{"formula": "delafossite YCuO₂", "sg": "R3̄m, no. 166", "case": "Bi at the Cu position, 1 in every 13 substituted", "xc": "PBE0-1/3", "calculated HOMO-LUMO energy gap ΔEHL [eV]": 2.708, "net spin magnetic moment per cell [μ_B]": 2, "largest on-site spin moment [μ_B]": 0.655}
{"formula": "TiMoPd₆", "sg": "Pmm2, no. 25", "xc": "HISS", "D(E) averaged from about 0.4 eV below to about 0.4 eV above EF [states/eV per atom]": 0.457}